Computed values

Calculations on a Si dangling bond (backed by one Ge, one O and one Si) with Sb in place of the Si near the interface of HfO2/SiO2 on Si0.75Ge0.25(001) strained to Si (0.6 Å into the Si0.75Ge0.25 from interface 1, the upper (001) face of Si0.75Ge0.25 against SiO2) with HSE06 (remark: one site in one model; this method missed its lab check) yield a 121Sb isotropic hyperfine interaction at the main spin-bearing atom, charge state -1 of 34.2 MHz.